GGA-PBEsol predicts that defect chalcopyrite HgIn2Te4 has a formation energy of -0.25 eV atom⁻¹. GGA-PBE predicts that Cs2SiSe4 [C2/m] has a formation energy of -1.02 eV atom⁻¹. r2SCAN+rVV10 gives WTaS2Te2 [Pm] (remark: doubtful: it includes the strain energy of another functional's geometry) a formation energy of -0.60 eV atom⁻¹. SevenNet-0 (machine-learned potential) predicts that LaAuSi [I41md] has a formation energy of -0.85 eV atom⁻¹. GGA-PBE gives Pd3CoB4 [Pm] (remark: doubtful: it includes the strain energy of another functional's geometry) a formation energy of -0.05 eV atom⁻¹. PET-OMat-S+D3(BJ) (machine-learned potential) predicts that InGa2Sb3 [P3m1] has a formation energy of -0.05 eV atom⁻¹. GGA-PBE predicts that Sc2ZrN2S2 [P-6m2] has a formation energy of -1.40 eV atom⁻¹. r²SCAN predicts that TiGe2 [P6/mmm] has a formation energy of -0.03 eV atom⁻¹. GGA-PBE gives InHgB2C2 [P-3m1] (remark: doubtful: it includes the strain energy of another functional's geometry) a formation energy of 0.42 eV atom⁻¹. PET-OMat-S (machine-learned potential) predicts that Ti2ZrMoSi4 [Pmm2] has a formation energy of -0.42 eV atom⁻¹. GGA-PBE predicts that Sc3In2N5 [C2/m] has a formation energy of -0.99 eV atom⁻¹. GGA-PBEsol gives In3AlAs4 [R3m] a formation energy of -0.24 eV atom⁻¹. LDA predicts that Zn5S3Se2 [I-4m2] (remark: doubtful: it includes the strain energy of another functional's geometry) has a formation energy of -0.82 eV atom⁻¹. PBE+D3(BJ) gives Bi2InSbTe6 [R3m] a formation energy of -0.20 eV atom⁻¹. r²SCAN gives Ag2Si2O5 [P2] (remark: doubtful: it includes the strain energy of another functional's geometry) a formation energy of -2.02 eV atom⁻¹. SevenNet-l3i5 (machine-learned potential) predicts that Mo3Ni2Al4 [C222] has a formation energy of -0.09 eV atom⁻¹. GGA-PBEsol gives TiSiO4 [C2] a formation energy of -2.96 eV atom⁻¹. SevenNet-0 (machine-learned potential) gives In3Ag5O4 [C2/m] a formation energy of -0.39 eV atom⁻¹. GGA-PBE predicts that IrCoNi2Si4 [Pm] (remark: doubtful: it includes the strain energy of another functional's geometry) has a formation energy of -0.52 eV atom⁻¹. MACE-MPA-0 (machine-learned potential) predicts that Pb2SnTiO6 [P4mm] (relaxed from the Cm phase) has a formation energy of -2.00 eV atom⁻¹. PBE+D3(BJ) predicts that TaSnS2Se2 [P-6m2] has a formation energy of -0.52 eV atom⁻¹. LDA gives SrSn2O3 [P4/nmm] (remark: doubtful: it includes the strain energy of another functional's geometry) a formation energy of -1.81 eV atom⁻¹. GGA-PBEsol gives Sn2SiC [Cm] a formation energy of 0.55 eV atom⁻¹. PBE+U gives Na7Cr5O12 [C2/m] a formation energy of -2.12 eV atom⁻¹. As measured, InP (F-43m) has a formation enthalpy of -88.7 kJ/mol (298 K). GGA-PBE gives InP [P-6m2] a formation energy of 0.17 eV atom⁻¹. vdW-DF-cx predicts that SrCa2MgSi2 [Pmn21] (remark: doubtful: it includes the strain energy of another functional's geometry) has a formation energy of -0.38 eV atom⁻¹. GGA-PBE gives Er3Mn2Ge3 [Cmcm] a formation energy of -0.62 eV atom⁻¹. optB86b-vdW predicts that ScAlB2N4 [P1] (ordered, space group P1, 56% unlike pairs) (remark: doubtful: it includes the strain energy of another functional's geometry) has a formation energy of -1.37 eV atom⁻¹. GGA-PBE gives Cr6PGe5 [R32] (remark: doubtful: it includes the strain energy of another functional's geometry) a formation energy of 0.02 eV atom⁻¹. r2SCAN+D3(BJ) predicts that TaMoS2Se2 [P3m1] has a formation energy of -0.95 eV atom⁻¹. SevenNet-l3i5 (machine-learned potential) predicts that Ta3Mo2 [Fmmm] has a formation energy of -0.06 eV atom⁻¹. In experiments on YAlO3 (Pnma), the formation enthalpy is -1813.4 kJ/mol (perovskite, 298 K). GGA-PBEsol gives YAlO3 [Pnma] a formation energy of -3.47 eV atom⁻¹.